Formula, Space group, Functional, Remark, Mixing energy relative to ZrS2 and ZrSe2 in the P21/c structure [meV per atom]
Zr2Se3S, P2_1, HSE06, doubtful: it includes the strain energy of another functional's geometry, 16.46